Calculated properties

Task: estimate the HSE06 result for a regular Si-N bond near the nitrided SiO2/4H-SiC interface on the polar faces (1.2 Å into the 4H-SiC from interface 2, the C face, (000-1), of 4H-SiC against nitrided SiO2, total charge 0, reaction: among the atoms of Si-N + H2O, a step that breaks O-H and forms N-H and Si-O) (remark: one path at one site in one model; a more direct path may be much lower; not checked against measurements).
Answer: energy of the transition state relative to the neutral site alone and H2O in the gas 1.61 eV

Q: What does r2SCAN give for a normal Hf–O bond near the HfO2/Ge interface on the (001) face (1.8 Å into the amorphous HfO2 from interface 1, the upper (001) face of Ge against HfO2, total charge 0, reaction: among the atoms of Hf-O + H2O, a step that breaks Ge-Ge, O-Hf, O-Hf, Hf-O and O-H and forms Ge-O, Hf-O, Hf-O and O-H) (remark: one path at one site in one model; a more direct path may be much lower; an end point may not be fully relaxed; r2SCAN's zero-point terms may not suit the hybrids; not checked against measurements)?
A: The energy of the transition state relative to the neutral site alone and H2O in the gas is 0.85 eV.